| compound | symmetry | method | remark | formation enthalpy [eV atom⁻¹] |
|---|---|---|---|---|
| VCo3 | I4/mmm | r2SCAN | doubtful: it includes the strain energy of another functional's geometry | -0.04 |
| WSnSe4 | Cm | vdW-DF3-opt2 | doubtful: it includes the strain energy of another functional's geometry | -0.20 |